DFT results

At the r²SCAN+rVV10 level, an I atom (bonded to 3 Ir of the surface; accepting an H bond from O) of reacted HI (split into I (on Ir) and H (on O)) on Ir(111), with a quarter layer of O in fcc hollows (2×2) (coverage 0.98 per nm²) (remark: other products may be lower) shows a length of the shortest bond from iodine to surface iridium of 2.70 angstrom, an I-Ir bond length to surface (max) of 2.82 angstrom, a H···A distance as acceptor A in O–H···A of 2.91 angstrom and a height above the topmost non-hydrogen atom of the adsorbate-free surface of 1.0 angstrom.